Computed values

Task: estimate the r2SCAN-D4//ωB97X-D3(BJ) result for PO2⁺ formation from gas-phase PO2H (e⁻ + PO2H → PO2⁺ + H + 2e⁻) (remark: not checked against measurements).
Answer: minimum energy thermochemically required for the reaction at 0 K 14.13 eV

Task: estimate the ωB97M-V//r2SCAN+rVV10 result for the etch step CF3I(g) → CF3 (on 1 O and 2 Sr) + I (on 2 Sr) (CF3I breaking its C-I bond) on bare (001) face of tetragonal-phase SrTiO3, terminated by a SrO plane (periodic surface cell, 1.21 nm² in area) (remark: not checked against measurements).
Answer: ΔE_ads before reaction (negative if bound) -0.80 eV and E(product) − E(separated reactants) -3.76 eV